Within r2SCAN+rVV10//rev-vdW-DF2, the loss of one Br atom from adsorbed WHBr to the W(110) surface, leaving WH* and Br* (remark: this method puts whole depositions too far uphill) is found to have a reaction energy (each species adsorbed separately) of 0.25 eV.
The reaction O-[C6H11]* + HfCl4 → O-HfCl3* + [C6H11]Cl at a full inhibitor layer of 3-hexyne (bound by hexyne + H* → C6H11*; 2.7 per nm²) on amorphous TiO2 with 4.1 OH per nm² (1.46 nm² cell, gas at 10 Pa) was studied in transition-state theory on rev-vdW-DF2//r2SCAN+rVV10 (remark: not checked against measurements; an unconfirmed saddle; one patch of a glass that a learned potential made; with estimated vibrations), where its log10 of the net rate per site in s⁻¹, ignoring competing reactions (150 °C) equals -10.9, its log10 of the net rate per site in s⁻¹, ignoring competing reactions (250 °C) equals -6.3 and its log10 of the net rate per site in s⁻¹, ignoring competing reactions (350 °C) equals -4.2.
One H2O molecule in glassy Ta2O5 was studied in transition-state theory on rev-vdW-DF2 on r2SCAN+rVV10 geometries (remark: not checked against measurements; a learned potential made the glass; for the intact gas, which may also react with the glass; uncertain by an order of magnitude or more; a real film may be far more permeable; in some cells a lower path may be missing, or the top is approximate, as no saddle converged, or the gas reacts beyond the saddle, or one of the path's saddles is unconfirmed, so the barrier may be too low), where its log10 of the permeability in mol/(m s Pa) (dilute gas, 200 °C, median over 5 cells) equals -28.9 and its log10 of the permeability in mol/(m s Pa) (dilute gas, 400 °C, median over 5 cells) equals -24.9.
the gas-phase reaction WO2Et2 → WO2HEt + C2H4 was studied in r2SCAN-D4//PBE0-D3(BJ) (remark: not checked against measurements), where its reaction enthalpy at 298 K equals 137.2 kJ/mol.
Within RPBE//rev-vdW-DF2, ring opening of adsorbed cyclo[CCHCHCHCH] to CHCHCHCHC* on Co(0001) (remark: not checked against measurements) is found to have a reaction energy (each species adsorbed separately) of -0.40 eV.
Within rev-vdW-DF2, Al(CH2CHCH2)(ads) on CoAl(110) with Al/Co termination is found to have a net Bader charge on the adsorbate of 0.33 e, a work function change on adsorption (one adsorbate per 0.91 nm²) of -0.90 eV and a highest harmonic wavenumber of the adsorbate of 3041 cm-1.
Within ωB97M-V//ωB97X-D3(BJ), gaseous TaCpCl4 (name: tetrachloro(cyclopentadienyl)tantalum) (remark: not checked against measurements) is found to have a vertical ionization energy of 10.03 eV, an adiabatic ionization energy of 9.24 eV, a vertical electron affinity of 2.17 eV, an adiabatic electron affinity of 2.44 eV and an anion vertical detachment energy of 2.61 eV.
the gas-phase reaction Ti(OMe)3(OiPr) → Ti(OMe)2(OiPr) + OMe was studied in a collision-limit estimate on r2SCAN-D4//PBE0-D3(BJ) (remark: not checked against measurements), where its log10 of an upper bound on the high-pressure rate constant in s⁻¹ (200 °C) equals -23.4, its log10 of an upper bound on the high-pressure rate constant in s⁻¹ (300 °C) equals -15.8 and its log10 of an upper bound on the high-pressure rate constant in s⁻¹ (400 °C) equals -10.4.
Within r2SCAN-D4//ωB97X-D3(BJ), the gas-phase dissociative electron attachment e⁻ + Te(OH)(OMe) → Te(OH)⁻ + OCH3 (remark: not checked against measurements) is found to have a thermochemical threshold energy at 0 K of 0.45 eV.
Within B2GP-PLYP-D3(BJ)//ωB97X-D3(BJ), gaseous GeCl3(O2CH) (name: trichloro(formato)germane) (remark: not checked against measurements) is found to have a vertical ionization energy of 11.42 eV, an adiabatic ionization energy of 10.58 eV, a vertical electron affinity of 0.33 eV, an adiabatic electron affinity of 1.88 eV and an anion vertical detachment energy of 3.64 eV.
the gas-phase release of a singly charged chlorine cation from InHCl2⁺ to form InHCl was studied in ωB97M-V//ωB97X-D3(BJ) (remark: not checked against measurements), where its dissociation energy at 0 K equals 6.41 eV.
an O vacancy near the interface of amorphous Al2O3 on amorphous InGaZn4O7 (0.4 Å into the amorphous Al2O3 from interface 2, at a site bonded to 2 Al + 1 In) was studied in TASK (remark: one site in one model; a nearby site is lower; a lower state of another sort isn't counted; includes a wider rearrangement of the stack; not converged with the cell's size; an unsure charge correction; a lower structure may be missing; the same calculation in HSE06 missed its lab check), where its effective correlation energy U (charge +1) equals -1.03 eV.
Within LAK ΔSCF on r2SCAN geometries, an O atom (neighbours Zn at 2.01 Å (which has 4 O), In at 2.14 Å (5 O), In at 2.14 Å (5 O), In at 2.37 Å (5 O)) in amorphous In-Ga-Zn-O (In:Ga:Zn = 2:1:3) (defect-free, quenched sample 2) (remark: not checked against measurements; a learned potential made the glass) is found to have a core-level O 1s binding-energy shift (relative to its element's mean in the defect-free film) of 0.00 eV.
a single GeSe sheet adopting the SnS crystal structure (at +4% strain along the zigzag axis with the other axis held, relaxed from a polar start) was studied in LDA (remark: not checked against measurements; another form is lower than the polar one), where its 2D stress along the armchair axis (positive if tensile) equals 0.87 N/m and its 2D stress along the zigzag axis (positive if tensile) equals 2.19 N/m.
Within RPBE on r2SCAN geometries, substitutional W on the Ni site in amorphous Ni50Ta50 (mean over sites) (remark: not checked against measurements; a learned potential made the glass; only 2 sites gave a value) is found to have a substitution energy (against bulk W and bulk Ni) of 1.17 eV.
Within r2SCAN, L10 GaTi (space group No. 123) (remark: not checked against measurements) is found to have a product ρλ of resistivity and mean free path (constant mean free path, along a) of 8.88 ×10⁻¹⁶ Ω m², a product ρλ of resistivity and mean free path (constant mean free path, along c) of 12.6 ×10⁻¹⁶ Ω m² and a product ρλ of resistivity and mean free path (constant mean free path, averaged over directions) of 9.84 ×10⁻¹⁶ Ω m².